Within r2SCAN + spin-orbit coupling, MnNiAs (manganese nickel arsenide) (P-62m, #189) is found to have a MAE per unit volume of 0.27 MJ/m³ and a magneto-crystalline anisotropy energy E_MCA of 0.069 meV per magnetic atom.

NiRhIrPt intermetallic (P4mm, #99) was studied in r2SCAN + spin-orbit coupling, where its MAE per unit volume equals -4.28 MJ/m³ and its magneto-crystalline anisotropy energy E_MCA equals -1.4 meV per magnetic atom.

CoPd3 intermetallic (Imm2, #44) was studied in r2SCAN + spin-orbit coupling, where its MAE per unit volume equals 0.48 MJ/m³, its magneto-crystalline anisotropy energy E_MCA equals 0.17 meV per magnetic atom, its μ₀H_K equals 1.9 T, its dimensionless magnetic hardness (κ) equals 1.23 and its upper limit of the energy product equals 79 kJ/m³. Experiment gives Co0.25Pd0.75 (alloy, Fm-3m) a magnetic anisotropy constant of 0.07 MJ/m³ (perpendicular film anisotropy Ku = MsHk/2, 50 nm sputtered film on MgO seed, nominal composition, approximate).

Within r2SCAN + spin-orbit coupling, Ni4Pd5Pt2 intermetallic (C2/m, #12) is found to have a MAE per unit volume of 1.73 MJ/m³, a magneto-crystalline anisotropy energy E_MCA of 0.40 meV per magnetic atom, a μ₀H_K of 9.3 T, a dimensionless magnetic hardness (κ) of 3.15 and an upper limit of the energy product of 44 kJ/m³.

Within r2SCAN + spin-orbit coupling, Li2InVF6 (P1) is found to have a MAE per unit volume of 0.0026 MJ/m³ and a magneto-crystalline anisotropy energy E_MCA of 0.0023 meV per magnetic atom.

Within r2SCAN + spin-orbit coupling, Mn2Ni9Te (manganese nickel telluride) (P4/mmm, #123) is found to have a MAE per unit volume of 0.032 MJ/m³ and a magneto-crystalline anisotropy energy E_MCA of 0.0028 meV per magnetic atom.

Within r2SCAN + spin-orbit coupling, YFeGe2 (yttrium iron germanide) (Pnma, #62) is found to have a MAE per unit volume of 0.25 MJ/m³ and a magneto-crystalline anisotropy energy E_MCA of 0.11 meV per magnetic atom.

Within r2SCAN + spin-orbit coupling, Mn2GaGe (manganese gallium germanide) (I4mm, #107) is found to have a MAE per unit volume of -0.75 MJ/m³ and a magneto-crystalline anisotropy energy E_MCA of -0.15 meV per magnetic atom.

Ti4MnCo5 intermetallic (P4/mmm, #123) was studied in r2SCAN + spin-orbit coupling, where its MAE per unit volume equals -0.37 MJ/m³ and its magneto-crystalline anisotropy energy E_MCA equals -0.050 meV per magnetic atom.

Within r2SCAN + spin-orbit coupling, Ti2FeNiPt2Al2 (P-4m2, #115) is found to have a MAE per unit volume of -0.14 MJ/m³ and a magneto-crystalline anisotropy energy E_MCA of -0.097 meV per magnetic atom.

Within r2SCAN + spin-orbit coupling, CoIr5 intermetallic (Amm2, #38) is found to have a MAE per unit volume of 3.08 MJ/m³ and a magneto-crystalline anisotropy energy E_MCA of 1.6 meV per magnetic atom.

Co5ZnAl4 (P4/mmm) was studied in r2SCAN + spin-orbit coupling, where its MAE per unit volume equals 0.38 MJ/m³ and its magneto-crystalline anisotropy energy E_MCA equals 0.054 meV per magnetic atom.

Within r2SCAN + spin-orbit coupling, BaMnGe2Cl8 (P-1) is found to have a MAE per unit volume of 0.0066 MJ/m³ and a magneto-crystalline anisotropy energy E_MCA of 0.013 meV per magnetic atom.

Within r2SCAN + spin-orbit coupling, VFe4Al3 intermetallic (P4/mmm, #123) is found to have a MAE per unit volume of 0.52 MJ/m³ and a magneto-crystalline anisotropy energy E_MCA of 0.077 meV per magnetic atom.

Within r2SCAN + spin-orbit coupling, Fe2Al intermetallic (I41/amd, #141) is found to have a MAE per unit volume of -0.60 MJ/m³ and a magneto-crystalline anisotropy energy E_MCA of -0.071 meV per magnetic atom.

Fe3Co3Si2 (iron cobalt silicide) (R3m, #160) was studied in r2SCAN + spin-orbit coupling, where its MAE per unit volume equals 0.029 MJ/m³ and its magneto-crystalline anisotropy energy E_MCA equals 0.0026 meV per magnetic atom.